DFT results

Formula; Symmetry; System; Functional; Remark; Result
Ac2HfN2S2; I4/mmm; -; r2SCAN meta-GGA; -; average electron effective mass 0.41 m_0
CrIr3; No. 221; uniaxial [111] strain of +1.5%, laterally clamped; WC; -; "electronic density of states near the Fermi level (within about 0.2 eV) 0.743 states/eV per atom; mean carrier speed at the Fermi energy 5.576 10⁵ m/s; spin polarisation in the vicinity of the Fermi level 40.65 %; highest spin moment of any atom 1.687 μB"
F6InMoNa; No. 149; constrained to the NaInTiF6 lattice; DFT (PBEsol); -; "C44 12.78 GPa; highest spin moment of any atom 1.671 μB; ν_VRH 0.359; polycrystalline longitudinal sound velocity 3.138 km s⁻¹; transverse sound velocity vt of the polycrystalline aggregate 1.473 km s⁻¹; ΘD (elastic) 192.4 K"
AlC2InV4; No. 187; at a pressure of 3 GPa; PET-OMat-S (machine-learned potential); -; average volume per atom 12.5 Å^3/atom
MnNi5; No. 44; -; HSE06 hybrid DFT; not the ground state; magnetization M 0.57 μ_B/atom
As2Pb2Sr; No. 164; -; PBE0; -; average volume per atom 31.1 Å^3/atom
VMoF6; P4/mmm; P4/mmm order with 67% unlike pairs; r2SCAN meta-GGA; doubtful: it includes the strain energy of another functional's geometry; energy difference ΔE with respect to the Fm-3m ordered configuration -281.2 meV/atom
CdH12O9Te; No. 146; -; HSE06 hybrid DFT; -; "cell length a 9.269 Å; c-axis lattice parameter 9.095 Å; mass density 2.916 g/cc; avg. NN distance rNN 1.166 Å; d_min(Cd–first shell) 2.287 Å; maximum first-shell bond length around cadmium 2.336 Å"
CdNa4Sn2Zn; No. 12; -; DFT (PBEsol); -; average distance from the Na site to its 15 nearest neighbors 3.573 Å
Hg4Mg2SSe5; No. 156; -; SCAN; doubtful: it includes the strain energy of another functional's geometry; formation energy -0.63 eV atom⁻¹
C2N4O4S3; C2/c; -; GW (G0W0 from r²SCAN); -; calculated E_gap 3.98 eV
Cd6LaSc; No. 123; (001) in-plane biaxial strain of +0.8%; r2SCAN meta-GGA; -; lattice strain perpendicular to the (001) planes -1.169 %